DFT results

Compound, Symmetry, Method, Theoretical energy gap [eV]
Sr2GeO2S2, C2/m, HSE12, 3.7
NaLiTlPO4, I-4, WC, 3.6